Calculated properties

Formula; Symmetry; Case; Functional; Remark; Result
bare (111)-oriented Ir; -; "band of the symmetric C-H stretch of CH3 bonded to C (the higher in wavenumber of 2 such; one mode per cell) at the reacting site before the step ZnEt* → Zn* + Et* (earlier: ZnEt2 dissociates at its bond to Et), 1.0 nm² supercell"; r2SCAN+rVV10; "such values missed their lab check in r2SCAN+rVV10; noisy force constants"; "harmonic wavenumber 2985 cm-1; anharmonic wavenumber (Morse estimate) 2854 cm-1; harmonic wavenumber with D in place of H 2145 cm-1"
zinc-blende gallium monoarsenide; F-43m; Si_Ga–Vac_Ga pair, charge 0, spin 1, about C1 symmetry, nucleus: As with 3 Ga at 2.43 to 2.46 Å, 3.66 Å from the atom with the most spin; r2SCAN on HSE06 geometries; the ground state is unsure; net spin on the atom (in its Voronoi cell) 0.085 electrons
InGaZnO4 (amorphous, surface OH: 6.9 nm⁻²); -; band of the Ga-O stretch of OH bonded to Ga (one mode per cell) at the reacting site after the step O-SiH2(NEt2)* + H2O → O-SiH2(OH)* + HNEt2 (earlier: SiH2(NEt2)2 binds at O-H and loses NEt2 as HNEt2), 1.2 nm² supercell; rev-vdW-DF2; "such values missed their lab check in r2SCAN+rVV10; one small patch, and a learned potential made the glass; the product may have lower forms"; harmonic wavenumber 581 cm-1
monoclinic hafnium(IV) oxide; -; Si_Hf–Y_Hf pair, charge 0, spin 1/2, about C1 symmetry, nucleus: Hf with 7 O at 2.02 to 2.32 Å, 2.12 Å from the atom with the most spin; PBEsol on HSE06 geometries; "a lower, rearranged state exists; the isotropic part lacks core polarization"; "isotropic ¹⁷⁷Hf hyperfine coupling a -9.54 MHz; axial ¹⁷⁷Hf hyperfine coupling b (A∥ = a + 2b) 0.64 MHz"